transition-state theory on optB88-vdW//r2SCAN+rVV10 run on bare (0001) face of ruthenium, tris(acetylacetonato)rhodium adsorbed on a full inhibitor layer of (dimethylamino)trimethylsilane (bound by SiMe3(NMe2) → SiC5H14N* + ½ H2; 1.9 per nm²), less one molecule per cell,, at a gas pressure of 10 Pa, in a 1.57 nm² simulation cell (remark: not checked against measurements; with estimated vibrations) finished: lg θeq for molecular adsorption at 250 °C, with no reactions considered = -1.2
transition-state theory on HSE06-D3(BJ)//r2SCAN+rVV10 run on a-SiO2 with a surface OH coverage of 4.1 per nm², trihydrido(trimethylamine)aluminium adsorbed on a full inhibitor layer of (dimethylamino)trimethylsilane (bound by SiMe3(NMe2) + H* → SiC3H9* + C2H7N; 2.8 per nm²), at a gas pressure of 10 Pa, in a 1.45 nm² simulation cell (remark: not checked against measurements; one patch of a glass that a learned potential made; the slab has a lower form; with estimated vibrations) finished: lg θeq for molecular adsorption at 250 °C, with no reactions considered = -8.5
transition-state theory on rev-vdW-DF2//r2SCAN+rVV10 run on wz-CoO(0001) with 5.7 bridging OH nm⁻², as a model of the native oxide on cobalt, HfCl4 adsorbed on a full inhibitor layer of 3-hexyne (bound by hexyne + H* → C6H11*; 2.8 per nm²), less one molecule per cell,, at a gas pressure of 10 Pa, in a 1.40 nm² simulation cell (remark: not checked against measurements; this method nearly closes the oxide's gap; with estimated vibrations) finished: lg θeq for molecular adsorption at 250 °C, with no reactions considered = 0.0
transition-state theory on rev-vdW-DF2//r2SCAN+rVV10 run on chlorinated monoclinic HfO2(-111) slab with a terminal Cl density of 2.3 nm⁻² and a bridging Cl density of 6.9 nm⁻², tricarbonyl(trimethylenemethane)ruthenium adsorbed, at a gas pressure of 10 Pa, in a 1.31 nm² simulation cell (remark: not checked against measurements; includes the strain of a crowded layer) finished: lg θeq for molecular adsorption at 250 °C, with no reactions considered = -9.6
transition-state theory on optB88-vdW//r2SCAN+rVV10 run on clean TiN(100) surface, tricarbonyl(trimethylenemethane)ruthenium adsorbed on a full inhibitor layer of methanesulfonic acid (bound by MeSO3H → CH3SO3* + ½ H2; 5.6 per nm²), less one molecule per cell,, at a gas pressure of 10 Pa, in a 1.78 nm² simulation cell (remark: not checked against measurements; its electronic state is in doubt; with estimated vibrations) finished: lg θeq for molecular adsorption at 250 °C, with no reactions considered = -5.2
transition-state theory on r2SCAN+rVV10 run on bare (110) face of tungsten, dicarbonyl(methylcyclopentadienyl)(nitrosyl)molybdenum adsorbed on a full inhibitor layer of butanethiol (bound by BuSH → C4H9S* + ½ H2; 6.1 per nm²), at a gas pressure of 10 Pa, in a 1.48 nm² simulation cell (remark: not checked against measurements; with estimated vibrations) finished: lg θeq for molecular adsorption at 250 °C, with no reactions considered = -10.7
transition-state theory on rev-vdW-DF2//r2SCAN+rVV10 run on clean RuO2(110) surface, HfCl4 adsorbed, at a gas pressure of 10 Pa, in a 1.18 nm² simulation cell (remark: this method missed its lab check on desorption; its electronic state is in doubt; r2SCAN+rVV10's magnetism here may be an artefact) finished: lg θeq for molecular adsorption at 250 °C, with no reactions considered = 0.0
transition-state theory on r2SCAN+rVV10 run on bare WC(0001), ending in W, tricarbonyl(trimethylenemethane)ruthenium adsorbed, 0.88 nm² cell, gas at 10 Pa (remark: not checked against measurements; the adsorbed molecule has a nearly broken bond) finished: lg θeq for molecular adsorption at 250 °C, with no reactions considered = 0.0
transition-state theory on rev-vdW-DF2//r2SCAN+rVV10 run on amorphous Si3N4 with 4.3 NH2 and 4.3 NH per nm², Si(NCO)4 adsorbed, 1.16 nm² cell, gas at 10 Pa (remark: not checked against measurements; one patch of a glass that a learned potential made; the slab has a lower form) finished: lg θeq for molecular adsorption at 250 °C, with no reactions considered = -8.4
transition-state theory on r2SCAN+rVV10 run on bare (110) face of molybdenum, diethylzinc adsorbed on a full inhibitor layer of butanethiol (bound by BuSH → C4H9S* + ½ H2; 5.9 per nm²), at a gas pressure of 10 Pa, in a 1.54 nm² simulation cell (remark: not checked against measurements; with estimated vibrations) finished: lg θeq for molecular adsorption at 250 °C, with no reactions considered = -9.5
transition-state theory on optB88-vdW//r2SCAN+rVV10 run on hydroxyl-covered wurtzite ZnO(0001) (bridging OH coverage 5.6 nm⁻²), tricarbonyl(trimethylenemethane)ruthenium adsorbed on a full inhibitor layer of (dimethylamino)trimethylsilane (bound by SiMe3(NMe2) + H* → SiC3H9* + C2H7N; 2.8 per nm²), less one molecule per cell,, at a gas pressure of 10 Pa, in a 1.44 nm² simulation cell (remark: not checked against measurements; the polar slab has an unscreened field; with estimated vibrations) finished: lg θeq for molecular adsorption at 250 °C, with no reactions considered = -4.9
transition-state theory on rev-vdW-DF2//r2SCAN+rVV10 run on O-Mo(PhEt)(PhEt·H)*-modified a-Al2O3 (7.2 OH per square nanometre), the chemisorbed product of O-H* + Mo(PhEt)2 → O-Mo(PhEt)(PhEt·H)*, H2 adsorbed, at a gas pressure of 10 Pa, in a 2.22 nm² simulation cell (remark: not checked against measurements; one patch of a glass that a learned potential made; the slab has a lower form) finished: lg θeq for molecular adsorption at 250 °C, with no reactions considered = -7.5
transition-state theory on optB88-vdW//r2SCAN+rVV10 run on O-Mo(PhEt)(PhEt·H)*-modified a-Ta2O5 (4.7 OH per square nanometre), the chemisorbed product of O-H* + Mo(PhEt)2 → O-Mo(PhEt)(PhEt·H)*, H2 adsorbed, at a gas pressure of 10 Pa, in a 1.27 nm² simulation cell (remark: not checked against measurements; includes a rearrangement of the surface; one patch of a glass that a learned potential made; the precursor's own reaction is doubtful; the slab has a lower form) finished: lg θeq for molecular adsorption at 250 °C, with no reactions considered = -6.3
transition-state theory on optB88-vdW//r2SCAN+rVV10 run on bare (111) face of copper, bis(cyclopentadienyl)dimethylhafnium adsorbed on a full inhibitor layer of butanethiol (bound by BuSH → C4H9S* + ½ H2; 6.1 per nm²), less one molecule per cell,, at a gas pressure of 10 Pa, in a 1.48 nm² simulation cell (remark: not checked against measurements; with estimated vibrations) finished: lg θeq for molecular adsorption at 250 °C, with no reactions considered = -7.1